Computed values

compound & space group & case & functional & result \\
\hline
(100) Cu2Sb-type manganese aluminum germanide surface & - & d_slab = 7.7 Å & DFT (LDA) & workfunction 4.57 eV \\
(110) B2 nickel monoaluminide surface & - & d_slab = 12.1 Å & DFT (LDA) & average DOS within approximately ±0.2 eV of the Fermi level 0.425 states/eV per atom \\
NiCoSi2 & Pmn2_1 & - & DFT-PBEsol & a 3.134 Å; lattice parameter b 5.169 Å; lattice constant c 5.725 Å; mass per unit volume 6.224 g/cm³; average nearest-neighbour interatomic distance 2.255 Å; shortest interatomic distance 2.242 Å \\
GaAlNAs & P3m1 & (11-20) surface, 7.2 Å film & DFT (LDA) & CBM depth below vacuum 4.82 eV \\